## Pb5S2Br6 (C2/m), (100) surface
r²SCAN+rVV10 results
surface energy: 0.24 J/m²

## Ca16TiGe15O48 (P-1), (011) surface
DFT (r2SCAN) results
surface energy: 1.35 J/m²

## Ba2Sc2O5 (010) (Ima2)
DFT (r2SCAN) results
surface energy: 1.13 J/m²

## Y2MgNi2 (210) (P4/mbm), spin-paired calculation
DFT (r2SCAN) results
surface energy: 1.28 J/m²

## perovskite Ti3AlC (310)
DFT (r2SCAN) results
surface energy: 2.51 J/m²

## SrPd5 (P6/mmm), (21-31) surface
DFT (LDA) results
surface energy: 1.70 J/m²

## Y3PtAg2 (P-3m1), (10-10) surface
DFT (r2SCAN) results
surface energy: 1.11 J/m²

## Fe9Co7 (210) (Pm-3m)
r²SCAN+rVV10 results
surface energy: 3.27 J/m²